At the r2SCAN level, an O atom (bonded to 1 In and 2 Ga; 3.71 Å from the defect) at an O vacancy holding one H (charge +1; as H on metal; the missing O was bonded to 1 In, 1 Ga and 2 Zn; nearest metals Ga at 1.9 Å, Zn at 2.4 Å, Zn at 2.5 Å, In at 2.8 Å and Ga at 3.3 Å) in amorphous InGaZnO4 cooled from the melt at 270 K/ps (remark: not checked against measurements; a learned potential made the glass; without the cell's charged background, about 0.2 eV higher per unit of positive charge; with the core hole its sign may differ) shows an initial-state oxygen 1s core-electron binding energy minus its mean value in the film without defects of 0.65 eV and an initial-state contribution to the O 1s binding energy shift, referenced to the same atom with no defect present of -0.03 eV.